Task: estimate the one-shot HSE06 on r2SCAN+rVV10 orbitals and geometries result for an M-phase (P21/c) HfO₂ (1̄11) film with 6 layers of metal ions and vacuum on both sides (bare, doped with 1 Al for Hf and 1 interstitial H per 44 Å² cell, dopants in the middle layers) (remark: not checked against measurements).
Answer: energy of solution of aluminum from corundum and H₂O, forming monoclinic HfO₂ 1.227 eV per Al